Task: estimate the PBEsol result for monoclinic AlPd6Y2 (C2/m).
Answer: E_form -0.85 eV per atom